Calculated properties

Compound; System; Method; Remark; Result
bare Si(100)-p(2×2) surface with asymmetric dimers; one impact of a neutral 25 eV H atom, incidence: normal, impact parameters: 1.79 Å (first-layer Si) and 0.84 Å (Si, 1.4 Å deep), slab temperature: 0 K, depth origin: topmost host atom, positive downward; r²SCAN molecular dynamics; "the pseudopotentials make the closest collision's repulsion too low; one trajectory, not a mean"; "projectile kinetic energy at 5.6 fs 20.36 eV; projectile kinetic energy at 6.6 fs 24.87 eV; projectile kinetic energy at 19.1 fs 24.10 eV; projectile kinetic energy at 32.2 fs 21.60 eV; projectile kinetic energy at 35.6 fs 1.53 eV; projectile kinetic energy at 45.7 fs 13.13 eV"
clean W(110); one impact of a neutral 75 eV Ar atom, normal impact on a slab at 0 K, aimed 0.1 Å off center in the widest gap between top atoms, with top W atoms 1.57 and 1.73 Å off the incident axis, signed depth from the topmost host atom, negative outward; r²SCAN molecular dynamics; one trajectory, not a mean; projectile kinetic energy at 319.7 fs 4.54 eV
bare amorphous Al2O3; one impact of a neutral 50 eV Ar atom, incident along the normal, on a line that passes 0.79 Å from O 0.6 Å below the top and 0.88 Å from Al 1.2 Å below the top, slab at 0 K, depths below the host's highest atom, negative above it; r²SCAN molecular dynamics; "one trajectory, not a mean; a learned potential made the glass"; "projectile kinetic energy at 0.8 fs 50.02 eV; projectile kinetic energy at 5 fs 49.86 eV; projectile kinetic energy at 9.2 fs 48.35 eV; projectile kinetic energy at 13.4 fs 40.66 eV; projectile kinetic energy at 19 fs 18.69 eV; projectile kinetic energy at 20 fs 14.11 eV"
β-Si3N4(0001) surface with 6.0 NH2/nm² and 6.0 NH/nm²; one impact of a neutral 50 eV Ar atom, θ = 0°, aim point 0.1 Å from the topmost Si atom, impact parameters 0.52 Å to H at 0.9 Å above the top and 0.98 Å to N at the top, T = 0 K, depth positive below the host's topmost atom and negative above; r²SCAN molecular dynamics; one trajectory, not a mean; "projectile kinetic energy at 0.8 fs 50.01 eV; projectile kinetic energy at 5 fs 49.95 eV; projectile kinetic energy at 9.2 fs 49.22 eV; projectile kinetic energy at 13.4 fs 44.71 eV; projectile kinetic energy at 17.9 fs 34.64 eV; projectile kinetic energy at 23.2 fs 26.43 eV"